First-principles data

Compound  System  Theory  Remark  Result
a-SiO2 slab with 4.1 surface OH per nm²  reaction [C8H17O3P]H* + Ru(EtCp)2 → [C8H17O3P]Ru(EtCp)* + EtCpH (Ru(EtCp)2 = bis(ethylcyclopentadienyl)ruthenium) at a full inhibitor layer of octylphosphonic acid (bound by OctPO3H2 + OH* → PC8H18O3* + H2O; 4.1 per nm²), less one molecule per cell,, A = 1.45 nm² per cell  ωB97M-V//r2SCAN+rVV10  not checked against measurements; a higher saddle may lie on the way; from a constrained structure, not a true saddle; one patch of a glass that a learned potential made; the reference layer relaxed to a lower form; the slab has a lower form  E_TS − E(separated reactants) 2.22 eV; activation barrier from the adsorbed state 3.09 eV
clean (110) surface of tungsten  reaction MoF6 → MoF5* + F* at a full inhibitor layer of ethanol (bound by EtOH → C2H5O* + ½ H2; 6.7 per nm²), lateral cell area 1.48 nm², under 10 Pa of gas  transition-state theory on rev-vdW-DF2//r2SCAN+rVV10  not checked against measurements; from a constrained structure, not a true saddle; the rate leaves out the wait in a deeper state, so may be far too fast; the top may be a constrained point on the way into the layer; with estimated vibrations  log10 of the back-reaction rate constant in s⁻¹ at 400 °C 2.3; log10 of the reactive uptake coefficient at 400 °C -2.4
disordered RuO2 layer on Ru(0001), with 3.8 OH per nm² (a model of ruthenium's native oxide), carrying the product of O-H* + MoOF4 → O-MoOF3* + HF  reaction MoOF3* + H2 → MoHOF2* + HF, lateral cell area 1.57 nm², under 10 Pa of gas  transition-state theory on r2SCAN+rVV10  not checked against measurements; one patch of a glass that a learned potential made  log10 of the net rate per site in s⁻¹ at 150 °C, for this reaction in the absence of competing ones -15.1; log10 of the net rate per site in s⁻¹ at 250 °C, for this reaction in the absence of competing ones -11.7; log10 of the net rate per site in s⁻¹ at 350 °C, for this reaction in the absence of competing ones -9.5; log10 of the net rate per site in s⁻¹ at 450 °C, for this reaction in the absence of competing ones -7.8
model native oxide of Mo: a-MoO3, 4.1 OH nm⁻²  reaction BuPO3H2* → BuPO3H2 at a full inhibitor layer of butylphosphonic acid (bound by BuPO3H2 + OH* → PC4H10O3* + H2O; 3.4 per nm²), A = 1.46 nm² per cell  r2SCAN+rVV10  this method missed its lab check on layers' densities and losses; one patch of a glass that a learned potential made  reaction energy with products at infinite separation 2.48 eV
a-HfO2 slab with 6.7 surface OH per nm²  reaction Ge2H6 → GeH3* + GeH3*, lateral cell area 1.19 nm², under 10 Pa of gas  transition-state theory on optB88-vdW//r2SCAN+rVV10  r2SCAN+rVV10 missed its lab check on sticking probabilities; a lower path may exist; one patch of a glass that a learned potential made; with estimated vibrations  base-10 logarithm of the unimolecular rate constant from the adsorbed state in s⁻¹ at 250 °C 1.3
clean (0001) surface of ruthenium  tris(acetylacetonato)iridium adsorbed on a full inhibitor layer of (dimethylamino)trimethylsilane (bound by SiMe3(NMe2) → SiC5H14N* + ½ H2; 1.9 per nm²), less one molecule per cell,, lateral cell area 1.57 nm², under 10 Pa of gas  transition-state theory on r2SCAN+rVV10  not checked against measurements; with estimated vibrations  common logarithm of the fraction of sites occupied by the intact molecule at equilibrium at 250 °C, disregarding reactions -2.9
clean TiN (100) facet  reaction [C5H4N]* + Mo(CO)6 → [C5H4N]Mo(CO)5* + CO at a full inhibitor layer of pyridine (bound by pyridine → C5H4N* + ½ H2; 4.5 per nm²), less one molecule per cell,, A = 1.78 nm² per cell  r2SCAN+rVV10  not checked against measurements; from a constrained structure, not a true saddle; its electronic state is in doubt  activation barrier from the adsorbed state 4.05 eV
amorphous Si3N4 with 4.3 NH2 and 4.3 NH per nm²  reaction N-H* + Ru(tmm)(CO)3 → N-Ru(CO)3(tmm·H)* (Ru(tmm)(CO)3 = tricarbonyl(trimethylenemethane)ruthenium) at a full inhibitor layer of phenol (bound by phenol → C6H5O* + H*; 1.7 per nm²), less one molecule per cell,, 1.16 nm² cell  optB88-vdW//r2SCAN+rVV10  not checked against measurements; its edge-sharing tetrahedra may be unusually reactive; one patch of a glass that a learned potential made; the slab has a lower form  reaction energy before product desorption, relative to the separated reactants -0.59 eV
Mo(110) + (2×1)-O(3-fold hollow) at θ = 1/2  reaction [C4H9S]* + MoCl5 → Cl* + [C4H9S]MoCl4 at a full inhibitor layer of butanethiol (bound by BuSH → C4H9S* + ½ H2; 5.0 per nm²), lateral cell area 1.82 nm², under 10 Pa of gas  transition-state theory on r2SCAN+rVV10  not checked against measurements; an unconfirmed saddle; each molecule is taken to wait as the bound ion; with estimated vibrations  log10 of the back-reaction rate constant in s⁻¹ at 400 °C 1.8; log10 of the reactive uptake coefficient at 400 °C -3.4
bare Cu(100)  reaction [C6H6N]* + Hf(NMe2)4 → NMe2* + [C6H6N]Hf(NMe2)3 (Hf(NMe2)4 = tetrakis(dimethylamido)hafnium) at a full inhibitor layer of aniline (bound by aniline → C6H6N* + ½ H2; 3.9 per nm²), 1.01 nm² cell, gas at 10 Pa  transition-state theory on r2SCAN+rVV10  not checked against measurements; a surface atom is drawn up, over an unknown barrier; an inhibitor lifts off the surface, over an unknown barrier; an unconfirmed saddle; with estimated vibrations  log₁₀ of the Arrhenius prefactor for the surface reaction starting from the adsorbed state, in s⁻¹, at 250 °C 9.9; base-10 logarithm of the unimolecular rate constant from the adsorbed state in s⁻¹ at 250 °C -11.8
bare TaN(100), cubic phase, distorted  reaction BuSH → SBu* + H* (by S-H scission, with the H going to the surface's N; BuSH = butanethiol), A = 1.54 nm² per cell  r2SCAN+rVV10  a structure isn't fully relaxed; the ideal slab's distortion is peculiar to this cell  H–N separation at the saddle point for the bond that forms 1.49 angstrom; S–H separation at the saddle point for the bond that breaks 1.54 angstrom; minimum possible magnitude of the transition state's imaginary frequency 872 cm^-1
hydroxylated monoclinic ZrO2(-111), with 4.5 bridging OH per nm², carrying the product of O-H* + MoCp2H2 → O-MoH2(C5H5)* + CpH  reaction MoH2(C5H5)* + H2 → MoH3(C5H5)* + H* (with that H on an atom that held the fragment), A = 1.33 nm² per cell  r2SCAN+rVV10  not checked against measurements; a higher saddle may lie on the way; an unconfirmed saddle  activation barrier from the adsorbed state 0.58 eV; E_TS − E(separated reactants) 0.42 eV
bare cubic TaN(100), distorted versus methylated amorphous SiO2 (a model of SiOCH), with 2.8 Si-CH3 and 1.4 OH per nm²  initial uptake of bis(ethylcyclopentadienyl)ruthenium with no inhibitor, 10 Pa precursor partial pressure  transition-state theory on r2SCAN+rVV10 (no better than guessing on published processes)  this method missed its lab check on sticking probabilities; first steps on ideal surfaces, not a film's selectivity; one patch of a glass that a learned potential made; the limits are for a further step that takes 1 s or no time; the slab may have a lower form; this approach missed its lab check on selectivity; uptake on SiOCH may be too high; uptake on TaN(100) may be too high  lower limit of lg(r_TaN(100)/r_SiOCH) at 150 °C 16.7; upper bound on log10(r_TaN(100)/r_SiOCH) at 150 °C 20.6
hydroxylated hexagonal La2O3(0001) slab with a surface OH concentration of 10.0 nm⁻²  reaction Ru(dmbd)(CO)3 → RuC9H10O3* (in which the surface's O-H bond parts; Ru(dmbd)(CO)3 = tricarbonyl(2,3-dimethylbutadiene)ruthenium), lateral cell area 1.20 nm², under 10 Pa of gas  transition-state theory on ωB97M-V//r2SCAN+rVV10  r2SCAN+rVV10 missed its lab check on sticking probabilities; the slab has a lower form; the surface has many forms, and lower ones may exist  Arrhenius parameter E_a for the rate constant from the adsorbed state at 250 °C 0.74 eV; base-10 logarithm of the unimolecular rate constant from the adsorbed state in s⁻¹ at 250 °C 4.4; log10 of the back-reaction rate constant in s⁻¹ at 250 °C 5.0; log10 of the gross forward rate per site in s⁻¹ at 250 °C, not corrected for the reverse reaction -2.1
a-Si2N2O (NH2: 1.7 nm⁻², OH: 3.4 nm⁻², NH: 3.4 nm⁻²)  reaction N-H* + Hf(NMe2)4 → N-Hf(NMe2)3* + HNMe2 (Hf(NMe2)4 = tetrakis(dimethylamido)hafnium) at a full inhibitor layer of (dimethylamino)trimethylsilane (bound by SiMe3(NMe2) + H* → SiC3H9* + C2H7N; 2.5 per nm²), less one molecule per cell,, lateral cell area 1.18 nm², under 10 Pa of gas  transition-state theory on HSE06-D3(BJ)//r2SCAN+rVV10  not checked against measurements; its edge-sharing tetrahedra may be unusually reactive; one patch of a glass that a learned potential made; the slab has a lower form; with estimated vibrations  log10 of the net rate per site in s⁻¹ at 150 °C, for this reaction in the absence of competing ones -17.4; log10 of the net rate per site in s⁻¹ at 250 °C, for this reaction in the absence of competing ones -15.8; log10 of the net rate per site in s⁻¹ at 350 °C, for this reaction in the absence of competing ones -14.8
bare WC(0001), W-terminated  reaction [C4H12NSi]* + Hf(NMe2)4 → NMe2* + [C4H12NSi]Hf(NMe2)3* (Hf(NMe2)4 = tetrakis(dimethylamido)hafnium) at a full inhibitor layer of (dimethylamino)trimethylsilane (bound by SiMe3(NMe2) → SiC4H12N* + CH3*; 1.1 per nm²), A = 0.88 nm² per cell  rev-vdW-DF2//r2SCAN+rVV10  not checked against measurements; from a constrained structure, not a true saddle  E_TS − E(separated reactants) 2.57 eV; activation barrier from the adsorbed state 3.46 eV
Si0.5Ge0.5(100)(2×1) at 1 ML H coverage (one H on each dimer atom)  reaction Si-H* + Si3H8 → Si-SiH(SiH3)2* + H2, lateral cell area 1.22 nm², under 10 Pa of gas  transition-state theory on rev-vdW-DF2//r2SCAN+rVV10  this method missed its lab check on sticking probabilities; one random arrangement of the alloy; with estimated vibrations  base-10 logarithm of the unimolecular rate constant from the adsorbed state in s⁻¹ at 250 °C -5.1
pair of bare Ru(0001) and, as its reference, amorphous InGaZnO4 with 6.9 OH/nm²  initial uptake of (1-ethyl-1,4-cyclohexadiene)(ethylbenzene)ruthenium with no inhibitor, 10 Pa precursor partial pressure  transition-state theory on rev-vdW-DF2//r2SCAN+rVV10 (no better than guessing on published processes)  this method missed its lab check on sticking probabilities; first steps on ideal surfaces, not a film's selectivity; one patch of a glass that a learned potential made; the limits are for a further step that takes 1 s or no time; the slab has a lower form; this approach missed its lab check on selectivity; uptake on InGaZnO4 may be too low; uptake on Ru(0001) may be too high  lower bound on log10(r_uptake on Ru(0001) / r_uptake on InGaZnO4) at 150 °C 8.8; lower bound on log10(r_uptake on Ru(0001) / r_uptake on InGaZnO4) at 250 °C 8.4; lower bound on log10(r_uptake on Ru(0001) / r_uptake on InGaZnO4) at 350 °C 8.1; upper estimate of log10 of the uptake rate on Ru(0001) relative to InGaZnO4 at 150 °C 12.8; upper estimate of log10 of the uptake rate on Ru(0001) relative to InGaZnO4 at 250 °C 11.3; upper estimate of log10 of the uptake rate on Ru(0001) relative to InGaZnO4 at 350 °C 10.3
bare CoSi2(111) with the surface stacking sequence Si/Co/Si  reaction [C4H9S]* + HfCl4 → Cl* + [C4H9S]HfCl3 at a full inhibitor layer of butanethiol (bound by BuSH → C4H9S* + H*; 3.6 per nm²), less one molecule per cell,, lateral cell area 1.10 nm², under 10 Pa of gas  transition-state theory on optB88-vdW//r2SCAN+rVV10  not checked against measurements; with estimated vibrations  Arrhenius parameter E_a for the rate constant from the adsorbed state at 250 °C 0.54 eV; base-10 logarithm of the unimolecular rate constant from the adsorbed state in s⁻¹ at 250 °C 7.4; log10 of the back-reaction rate constant in s⁻¹ at 250 °C 12.0; Arrhenius-form activation energy for release of the gaseous product from the surface at 250 °C 1.40 eV; log10 of the desorption rate constant of the gaseous product in s⁻¹ at 250 °C 5.6; log10 of the reactive uptake coefficient at 250 °C -8.6
a-Al2O3 slab with 7.2 surface OH per nm²  reaction [C2H5O]* + Mo(NtBu)2(NMe2)2 → NMe2* + [C2H5O]Mo(NtBu)2(NMe2) (Mo(NtBu)2(NMe2)2 = bis(tert-butylimido)bis(dimethylamido)molybdenum) at a full inhibitor layer of ethanol (bound by EtOH + OH* → C2H5O* + H2O; 5.4 per nm²), less one molecule per cell,, lateral cell area 1.11 nm², under 10 Pa of gas  transition-state theory on rev-vdW-DF2//r2SCAN+rVV10  not checked against measurements; crowded by its periodic images; from a constrained structure, not a true saddle; one patch of a glass that a learned potential made; the constraint may raise the top; the slab has a lower form; with estimated vibrations  base-10 logarithm of the unimolecular rate constant from the adsorbed state in s⁻¹ at 250 °C -8.4
amorphous WO3 with 4.1 OH per nm² (a model of tungsten's native oxide), carrying the product of O-H* + Ru(dmpd)2 → O-Ru(dmpd)* + Hdmpd  H2 adsorbed, 1.46 nm² cell  r2SCAN+rVV10  one patch of a glass that a learned potential made; the precursor's own reaction is doubtful  change in the cell's dipole moment on adsorption (positive if its positive end points outward) 0.03 e Å; vibrational zero-point term in the adsorption energy 0.17 eV; harmonic adsorption entropy at 250 °C and 1 bar -126 J/(mol K)
Cl-terminated Si(100)-(2×1), one Cl per surface dimer atom  (cyclopentadienyl)tris(dimethylamido)hafnium adsorbed, lateral cell area 1.18 nm², under 10 Pa of gas  transition-state theory on rev-vdW-DF2//r2SCAN+rVV10  not checked against measurements; an electron probably moves on adsorption  common logarithm of the fraction of sites occupied by the intact molecule at equilibrium at 250 °C, disregarding reactions -10.4
clean NiAl (110) facet  reaction [C4H9S]* + MoO2Cl2 → Cl* + [C4H9S]MoO2Cl at a full inhibitor layer of butanethiol (bound by BuSH → C4H9S* + ½ H2; 6.5 per nm²), less one molecule per cell,, lateral cell area 0.92 nm², under 10 Pa of gas  transition-state theory on r2SCAN+rVV10  not checked against measurements; from a constrained structure, not a true saddle; the adsorbed precursor is ionized, so this holds only at about one per cell; the products lie above the transition state; the reference layer relaxed to a lower form; the top may be a constrained point on the way into the layer; with estimated vibrations  Arrhenius parameter E_a for the rate constant from the adsorbed state at 400 °C 0.09 eV; log₁₀ of the Arrhenius prefactor for the surface reaction starting from the adsorbed state, in s⁻¹, at 400 °C 11.6; base-10 logarithm of the unimolecular rate constant from the adsorbed state in s⁻¹ at 400 °C 10.9
clean TiC (100) facet  reaction MoOCl4 → MoOCl3* + Cl*, A = 1.21 nm² per cell  RPBE//r2SCAN+rVV10  not checked against measurements  reaction energy before product desorption, relative to the separated reactants -1.66 eV